PdP2 (palladium diphosphide) (space group C2/c, monoclinic)
functional: DFT-PBEsol
bulk modulus: 124 GPa

fcc cobalt
functional: SevenNet-l3i5 (machine-learned potential)
bulk modulus: 100 GPa
measured: bulk modulus 187 GPa (fcc)

Al5GaN6 (space group P31m, trigonal)
functional: PET-OMat-S (machine-learned potential)
bulk modulus: 189 GPa

K2TeCl6 (potassium hexachlorotellurate) (space group Fm-3m, cubic), in the unit cell of Tl2TeCl6
functional: MACE-MPA-0 (machine-learned potential)
bulk modulus: 10 GPa

Re3V3Pt2 (space group P-6m2, hexagonal)
functional: PET-OMat-S (machine-learned potential)
bulk modulus: 246 GPa

MgCd2ZnO4 (space group Cm, monoclinic)
functional: MACE-MPA-0+D3(BJ) (machine-learned potential)
bulk modulus: 103 GPa

Ba2AlSbO6 (space group P4/mmm, tetragonal)
functional: SevenNet-l3i5 (machine-learned potential)
bulk modulus: 137 GPa

wurtzite aluminum nitride (space group P63mc, hexagonal)
functional: DFT-r2SCAN
bulk modulus: 211 GPa
measured: bulk modulus 201 GPa (ceramic, hot pressed, 1% porosity)

CoCu4 (space group P-1, triclinic)
functional: PET-OMat-S (machine-learned potential)
bulk modulus: 150 GPa

Li2Mg (space group Fd-3m, cubic)
functional: MACE-MPA-0 (machine-learned potential)
bulk modulus: 21 GPa

BC8 germanium
functional: GFN1-xTB (tight binding)
bulk modulus: 63 GPa
measured: Ge (phase not stated): bulk modulus 76.8 GPa (73 K, cubic, from single-crystal elastic constants)

TaNbSb2 (space group Imm2, orthorhombic)
functional: DFT-PBEsol
bulk modulus: 143 GPa